Compound	Space group	Case	Theory	Remark	Result	experiment
silver gallium selenide	P$\bar{4}$m2	-	M08-SO	-	calculated widest gap near the Fermi level 2.624 eV; calculated gap between filled and empty levels 2.624 eV	AgGaSe2 (I-42d): band gap 1.83 eV
CoPdPt$_{2}$(11$\bar{2}$0) surface	R$\bar{3}$m	t$_{film}$ = 6.8 Å	PBEsol	-	net magnetic moment 0.75 μB per atom	-
Hg3ZnS4	P-43m	neutral Zn interstitial, 32-atom cell, from the pure elements	PET-MAD-S 1.6 (machine-learned potential)	-	formation energy 0.72 eV	-
AsLaORh	P4/nmm	antimony substituting for arsenic ($\mathrm{Sb_{As}}$), 1 in every 8 substituted	PBEsol	-	density of states within about 0.4 eV of the Fermi level 0.485 states/eV per atom	-
IrScY	Pnma	-	HISS	-	calculated band gap 0.00 eV	-
CdIn$_{3}$Ir$_{2}$Sr$_{4}$	Cm	-	PBEsol	-	formation energy -0.32 eV per atom	-
Al$_{5}$FeMn$_{4}$	P4/mmm	-	PBEsol	-	density of states within about 0.4 eV of the Fermi level 0.768 states/eV per atom; spin polarisation near the Fermi level -17.97 %; largest spin moment on one atom 2.287 μB	-
ordered SnPtS$_{3.5}$Te$_{0.5}$	Cm	neutral tin-on-platinum antisite defect ($\mathrm{Sn_{Pt}}$), 24-atom simulation cell	B3LYP	-	calculated widest gap near the Fermi level 1.623 eV; calculated gap between filled and empty levels 1.623 eV	-
Rb2SrSn2Se4	C2/m	(010) surface, 8.4 Å film	HSE06	-	ionization potential 4.37 eV	-
CrMo$_{2}$W	P4mm	-	HSE06	-	calculated band gap 0.00 eV	-
CaCu$_{6}$Mg$_{6}$	P6/mmm	neutral missing magnesium atom ($\mathrm{V_{Mg}}$) (14-fold site), 39-atom simulation cell	r²SCAN	-	density of states within about 0.4 eV of the Fermi level 0.396 states/eV per atom	-
Al$_{3}$N$_{4}$Ti(100) surface	I4/mmm	t$_{film}$ = 8.2 Å	optB88-vdW	doubtful: it includes the strain energy of another functional's geometry	surface energy 1.50 J/m²	-
Zn5SSe2Te2	I-4m2	(100) surface, 8.2 Å film	r2SCAN+D4	-	surface energy 0.46 J/m²	-
Ag6SiSO8	I41/amd	Au substituting for Ag (4-fold site), 1 in 12	PBEsol	doubtful: the k-points may have missed a band edge, or a crossing of bands	calculated gap between filled and empty levels 0.045 eV	-
CoIr$_{2}$Ru	I$\bar{4}$m2	-	r²SCAN	doubtful: a missing or small moment may come from starting with too little spin, or none	formation energy 0.10 eV per atom	-
As$_{7}$B$_{2}$Ga$_{2}$In$_{4}$N	Cm	well-separated dopants	r²SCAN	doubtful: the reference from which the result counts may be unsound	interaction energy of the pair (negative for attraction) -0.179 eV	-
Sr$_{3}$YZn$_{4}$(110) surface	P4/mmm	t$_{film}$ = 7.9 Å	r²SCAN	-	work function 2.99 eV	-
MgO$_{6}$Si$_{2}$Sn	R3	nanosheet, 2 monolayers	r2SCAN+D3(BJ)	doubtful	electron affinity 0.71 eV	-
silver indium selenide(010) surface	Pna2$_{1}$	t$_{film}$ = 12.8 Å	HSEsol	-	calculated smallest direct gap 1.615 eV	bulk AgInSe2 (I-42d): band gap 1.18 eV
Al$_{6}$NiRu$_{3}$	Amm2	neutral missing ruthenium atom ($\mathrm{V_{Ru}}$) (next to 9 Al, 1 Ni and 4 Ru), 30-atom simulation cell	r2SCAN+SOC	-	density of states within about 0.4 eV of the Fermi level 0.348 states/eV per atom	-
Ca$_{2}$N$_{3}$P	Cmce	-	AM05	-	calculated band gap 2.51 eV	-
rhombohedral bismuth ferrite	R3c	yttrium substituting for bismuth ($\mathrm{Y_{Bi}}$), 1 in every 8 substituted	HSE06	-	substitution energy -6.31 eV	-
Au$_{2}$MgSc$_{3}$(101) surface	P4/mmm	t$_{film}$ = 13.0 Å	HSE06	-	density of states within about 0.2 eV of the Fermi level 0.676 states/eV per atom	-
BiPt$_{2}$Te$_{3}$	P$\bar{3}$m1	tin substituting for bismuth ($\mathrm{Sn_{Bi}}$), 1 in every 6 substituted	r2SCAN+D3(BJ)+SOC	doubtful: it includes the strain energy of another functional's geometry	substitution energy -0.19 eV	-
PbS$_{4}$Zn$_{3}$	P$\bar{4}$3m	indium substituting for lead ($\mathrm{In_{Pb}}$), 1 in every 4 substituted	PBEsol	-	calculated widest gap near the Fermi level 0.592 eV; calculated gap between filled and empty levels 0.000 eV	-
Co$_{2}$Cu$_{5}$	I4/mmm	-	MEAM (force field)	-	volume 11.6 Å³ per atom	-
YTi2Rh2	I4/mmm	neutral H interstitial, 25-atom cell, from the pure elements	PBEsol	-	formation energy -0.27 eV	-
Cu$_{2}$Ge$_{3}$Sr$_{3}$	Cmcm	-	PBEsol	-	bulk modulus 48 GPa	-
Ga2Al5N7	C2/m	O substituting for N (next to 5 Al and 1 Ga), 7.14% O	r²SCAN	-	lattice constant a 9.215 Å; lattice constant b 4.093 Å; lattice constant c 6.570 Å; mean distance from the doped site to its 6 nearest neighbours 2.129 Å; change in volume per atom 2.176 %	-
OSZn$_{2}$(110) surface	I$\bar{4}$2d	t$_{film}$ = 7.0 Å	r2SCAN+rVV10	-	surface energy 0.87 J/m²	-
AlCoHf	P31m	neutral hafnium-on-cobalt antisite defect ($\mathrm{Hf_{Co}}$) (9-fold site), 27-atom simulation cell	r²SCAN	-	density of states within about 0.4 eV of the Fermi level 0.613 states/eV per atom	-
CHfTi$_{2}$(100) surface	Cmmm	t$_{film}$ = 4.6 Å	PBEsol	-	density of states within about 0.2 eV of the Fermi level 1.349 states/eV per atom	-